Task: estimate the DFT-r2SCAN result for PbMgSeTe [No. 31].
Answer: electron effective mass 0.27 m0